{"compound": "MgZn2GaN3", "space_group": "R3m", "method": "r²SCAN", "V/N [Å^3/atom]": 11.7}
{"compound": "C13H7N3Se", "space_group": "P21", "method": "G0W0@r2SCAN", "theoretical difference between the direct and fundamental G0W0 band gaps without excitonic effects [eV]": 0.00}
{"compound": "ordered Cs0.125K0.75Na0.125Ge0.75Si0.25", "space_group": "Pa-3", "method": "r²SCAN", "net magnetic moment μ [μB/atom]": 0.00}
{"compound": "Cu3VO5", "space_group": "C2/m", "method": "r2SCAN+U", "remark": "the magnetic order is undecided", "net magnetic moment μ [μB/atom]": 0.00}